| compound | space group | case | theory | isotropic ¹³C hyperfine coupling constant [MHz] | b(¹³C) (where A∥ = a + 2b) [MHz] | Voronoi spin population of the atom [electrons] |
|---|---|---|---|---|---|---|
| 4H-CSi | P6₃mc | Cd on the Si site (Cd(Si)), 4H polytype, charge +1, spin 3/2, on the hexagonal site of Si, about C3v symmetry, nucleus: C with 4 Si at 1.88 to 1.89 Å, 2.88 Å from the atom with the most spin, mean of 3 alike, the higher in isotropic coupling's size of 2 such | DD-PBE0 on HSE06 geometries | 3.40 | 1.74 | 0.047 |